## Ba1 La1 Pd4 (F-43m)
r2SCAN meta-GGA results
unscreened plasma energy of free electrons: 3.56 eV
lowest plasmon: 8.73 eV
sunlight absorbed by an opaque piece: 47 %
daylight through a 10 nm film: 22 %
mean interband ε2 from 800 to 2500 nm: 25

## FrAgUSe3 (Cmcm)
r²SCAN+rVV10 shifted to the HSE06 gap results
calculated onset above band gap: 0.18 eV
onset of direct absorption at 10 per μm: 2.44 eV
direct absorption at 589 nm: 0.00 per μm
efficiency of an ideal solar cell 0.5 μm thick by direct absorption: 14.1 %